tetragonal RuIn3 [P42/mnm] / HSE06 hybrid DFT / computed least direct gap 1.08 eV / computed band gap with spin-orbit coupling 0.54 eV
monoclinic Ca3Al2P4 [C2/c] / HSE06 hybrid DFT / computed least direct gap 1.93 eV
rhombohedral tricalcium aluminate [R-3] / HSE06 hybrid DFT / computed least direct gap 4.99 eV
monoclinic In3AsTe3 [Cm] / HSE06 hybrid DFT / computed least direct gap 0.45 eV
Ag4Bi2O5 [Pnna] / HSE06 hybrid DFT / computed least direct gap 3.01 eV / density 8.03 g/cm³ / energy above competing phases 10 meV/atom
rhombohedral Y4Ti3GeO14 [R-3m] / HSE06 hybrid DFT / computed least direct gap 4.70 eV
Na3LaO3 [Pm-3m] / HSE06 hybrid DFT / computed least direct gap 2.32 eV
rhombohedral K4MgCl6 [R-3c] / HSE06 hybrid DFT / computed least direct gap 6.53 eV